According to DFT-r2SCAN, Si: silicon with 2 B added and 3 Si removed, in charge state −2, structure 3c2d42 has an energy from the start of 0.00 eV.